surface reaction Si₃H₈(a) → SiH₃SiH₂(a) + SiH₃(a) on (Sc,Si)-terminated ScSi(010) in the c < a < b axis convention by r2SCAN+rVV10//rev-vdW-DF2 (remark: the same calculation in rev-vdW-DF2 missed its lab check; it probably has a faster way to split) -> activation barrier relative to the adsorbed reactant 0.16 eV, E_TS relative to the gas-phase reactant -2.20 eV
the reaction Al(CH3)3Br* → Al(CH3)2Br* + CH3* on Mo(110) by optB88-vdW//rev-vdW-DF2 (remark: the same calculation in rev-vdW-DF2 missed its lab check; an adsorbate has partly split; a pose with a barely broken bond is lower; the path may rise further; only an estimate, as no saddle converged; a reactant or product has no intact minimum; further bonds break past the saddle) -> activation barrier relative to the adsorbed reactant 0.18 eV
dissociation of adsorbed BHCl₂ into adsorbed BCl₂ and H on Cu(111) by optB88-vdW//rev-vdW-DF2 (remark: the same calculation in rev-vdW-DF2 missed its lab check) -> activation barrier relative to the adsorbed reactant 0.59 eV, E_TS relative to the gas-phase reactant -0.03 eV
CNH₂(ads) → NH₂(ads) + C(ads) on Ni(111) by rev-vdW-DF2 (remark: this method missed its lab check) -> activation barrier relative to the adsorbed reactant 1.87 eV
surface step SiH₂F₂(ads) → SiHF₂(ads) + H(ads) on CsCl-structured RuSi(110) with mixed Ru/Si termination by r2SCAN+rVV10//rev-vdW-DF2 (remark: the same calculation in rev-vdW-DF2 missed its lab check; it probably has a faster way to split) -> activation barrier relative to the adsorbed reactant 0.47 eV, E_TS relative to the gas-phase reactant -1.41 eV
dissociation of adsorbed NH₂ into adsorbed NH and H on W(110) by r2SCAN+rVV10//rev-vdW-DF2 (remark: the same calculation in rev-vdW-DF2 missed its lab check) -> activation barrier relative to the adsorbed reactant 0.51 eV
reaction SiOH* → OH* + Si* on Si-terminated tetragonal MoSi2(112) by rev-vdW-DF2 (remark: this method missed its lab check; the surface itself rearranges) -> activation barrier relative to the adsorbed reactant 0.61 eV
reaction Ru(CH2CHCHCH2)(PhEt)* → Ru(PhEt)* + CH2CHCHCH2* on Ru(0001) precovered with 0.6 PhEt per nm², 1.59 nm² cell, PhEt: ethylbenzene by RPBE//rev-vdW-DF2 (remark: DFT didn't follow the whole path; the reactant is unbound in this method, so this means little) -> activation barrier relative to the adsorbed reactant 0.28 eV